DFT results

(11-20) Si2GeSn surface [P3m1, No. 156], H-passivated thin film, t = 8.2 Å by SevenNet-l3i5 (machine-learned potential) => surface energy relative to the bulk and H2 molecules 0.330 J/m²
HfTe2 [P-3m1, No. 164], 2D sheet, thickness of 4 layers by PBE+D3(BJ) => mean distance to the nearest neighbour 2.872 Å, height between the outermost atoms 23.42 Å, mean spacing of the layers 6.606 Å
La3Al11 [C2/m], neutral Al vacancy (12-fold site), 28-atom cell, La-rich by r2SCAN => formation energy 0.67 eV
B2 RhAl by PBEsol => density of states within about 0.2 eV of the Fermi level 0.293 states/eV per atom, mean Fermi velocity 5.413 10⁵ m/s
Cs2SnClI5 [I4mm] by PBEsol => formation energy -1.22 eV per atom
(11-20) wurtzite SiGe surface [P63mc, No. 186], H-passivated thin film, t = 5.9 Å by HSE06@PBE => ionization energy 5.50 eV
SnGeSe2 [P21/m, No. 11], 2D sheet, layer number N = 1 by PBEsol => electron affinity 4.06 eV
CoPd [P-6m2, No. 187] by PBEsol => volume 12.8 Å³ per atom
(001) Ti2NbN3 surface [I4/mmm, No. 139], 19.2 Å thick by PBEsol => mean distance to the nearest neighbour 2.085 Å, distance between the film's outermost nuclei 17.29 Å, shortest distance between two atoms 2.036 Å
marcasite-type NiAs2 by PBEsol => density of states within about 0.4 eV of the Fermi level 0.369 states/eV per atom
(11-20) layered hexagonal AlN surface, 9.9 Å thick by PBEsol => mean distance to the nearest neighbour 1.890 Å, distance between the film's outermost nuclei 8.334 Å, shortest distance between two atoms 1.872 Å
(110) ZrTiN2 surface [P4/mmm, No. 123], 6.7 Å thick by PBE => density of states within about 0.2 eV of the Fermi level 0.441 states/eV per atom
Si2Ge3C3 [R3m, No. 160] by optB88-vdW => calculated band gap 0.21 eV
IrCuAl4 [I422, No. 97], Zn_Al, 1 of 16 replaced by r2SCAN => lattice constant a 6.009 Å, lattice constant c 4.986 Å, mean distance from the doped site to its 15 nearest neighbours 2.954 Å, change in volume per atom 0.004 %
SnPS3 [R-3, No. 148], 2D sheet, layer number N = 1 by PBE+D2 (remark: doubtful: it includes the strain energy of another functional's geometry) => formation energy -0.36 eV per atom
K2NaNb3S9 [P3m1] by PET-OMat-S+D3(BJ) (machine-learned potential) (remark: doubtful: the cell and its end members may not have kept one structure) => energy of mixing from KNbS3 and NaNbS3 in the R3m structure 0.520 meV/atom